{"compound": "wurtzite BeO", "space_group": "P63mc", "system": "B on Be's site, charge -3, atom: B with 1 O at 1.38 Å and 4 Be at 1.77 to 2.06 Å, part of the defect", "method": "r²SCAN ΔSCF", "remark": "such values missed their lab check, which had only other elements", "B 1s core-level binding energy shift relative to substitutional B on the Be site in charge state +1 [eV]": -8.37, "initial-state B 1s binding-energy shift with respect to the B_Be defect with charge +1 [eV]": -7.31, "core-hole screening contribution to the B 1s binding-energy shift with respect to substitutional B_Be with charge +1 [eV]": -1.06}